Simulation summary

With r2SCAN+rVV10, we obtain for triclinic C₂₂H₄₀N₁₀O₈ (P-1, #2) an E(VB) − E(VB−1) of 0.00 eV.
Calculations on monoclinic BaAl₄Te₇ (Pc, #7) with r2SCAN+rVV10 yield an E(VB) − E(VB−1) of 0.00 eV.
With r2SCAN, we obtain for TlInCr2O8 (P-3m1) an E(VB) − E(VB−1) of 0.01 eV.
With r2SCAN+rVV10, we obtain for Cs3MoSe3 (C2/m) an E(VB) − E(VB−1) of 0.00 eV.